| compound | symmetry | system | theory | share of the lattice thermal conductivity that is tunnelling between modes at 600 K by the Boltzmann equation in a learned potential [%] | share of the heat-carrying phonons' scattering that is by four-phonon collisions at 600 K by the Boltzmann equation in a learned potential [%] | free path beyond which half of the heat is carried at 600 K by the Boltzmann equation in a learned potential [nm] | lattice thermal conductivity along a at 600 K by the Boltzmann equation in a learned potential [W/(m K)] | lattice thermal conductivity along b at 600 K by the Boltzmann equation in a learned potential [W/(m K)] | lattice thermal conductivity along c at 600 K by the Boltzmann equation in a learned potential [W/(m K)] |
|---|---|---|---|---|---|---|---|---|---|
| CrPO₄ | Cmcm, orthorhombic | temperature: 600 | Boltzmann equation in PET-OMat, on a structure that the potential relaxed and DFT didn't | 2.97 | 6.3 | 25.1 | 14.34 | 10.95 | 10.81 |